DFT results

Crystal	Space group	Functional	Remark	ΔEf [eV per atom]	expt.
IrRhAl2	Fm-3m	DFT (PBEsol)	-	-1.0	-
ZnTe	P63mc	HSE06 hybrid DFT	doubtful: it includes the strain energy of another functional's geometry	-0.6	ZnTe (F-43m): formation enthalpy = -119.3 kJ/mol (298 K)
CsRbCd2Bi2	P4mm	DFT (PBEsol)	-	-0.3	-
InAuCu2Sn8	I4/mmm	DFT (PBEsol)	-	0.0	-
InNiSn	P42/mmc	DFT (PBEsol)	-	-0.1	-
Ba2SnO4	Pbam	WC	doubtful: it includes the strain energy of another functional's geometry	-2.3	-
Hf3ZrS8	P-3m1	rVV10	-	-1.7	-
HfAu2	I4/mmm	RPA@PBEsol	doubtful: it includes the strain energy of another functional's geometry	-0.6	-
RbSbTe2	R3m	r²SCAN+D4	-	-0.6	-
LuPtSi	Pnma	DFT-LDA	doubtful: it includes the strain energy of another functional's geometry	-1.2	-
half-Heusler ZrPtPb	-	MS1	-	-0.9	-
BaMg2S3	Immm	BLYP	-	-1.9	-
LaYGaIn	F-43m	r²SCAN+D3(BJ)	-	-0.6	-
In3AlP3Sb	Cm	SevenNet-l3i5 (machine-learned potential)	-	-0.3	-
Sr2Ca2Mg2P2BiSb	Cm	r²SCAN+SOC	-	-1.1	-
Au7Cu	Fmmm	HSE06 hybrid DFT	-	0.0	-
TiVSn2O8	Immm	AM05	doubtful: it includes the strain energy of another functional's geometry	-2.2	-
Ba2Pt2SnSbGe4	Amm2	HSE06 hybrid DFT	-	-0.7	-
Sc3Pd2Cu	P4/mmm	DFT (PBEsol)	-	-0.7	-
K2NaH3F6	C2/m	DFT (PBEsol)	-	-2.3	-
TiAuAl	F-43m	DFT (PBEsol)	-	-0.5	-
RbIrS2	R-3m	vdW-DF3-opt1	-	-0.9	-
Ca2MgPAs	Cmc21	DFT (PBEsol)	-	-1.1	-
La2TeS	P63/mmc	WC	-	-2.0	-
Ba4InGa5Si2	Imm2	HSE06 hybrid DFT	-	-0.5	-
YScCuNi	F-43m	DFT-LDA	-	-0.3	-
CoNiAg	I4mm	MACE-MPA-0 (machine-learned potential)	-	0.2	-
BiSbS2Te	P2/m	optB86b-vdW	-	-0.3	-
EuAgSF	P4/nmm	HSE06 hybrid DFT	-	-2.1	-
MgPb3SnTe5	R3m	DFT-LDA	-	-0.4	-
CuNbO3	C2/m	r2SCAN meta-GGA	-	-2.1	-
BiAlO2S	P4mm	HSE06 hybrid DFT	doubtful: it includes the strain energy of another functional's geometry	-1.7	-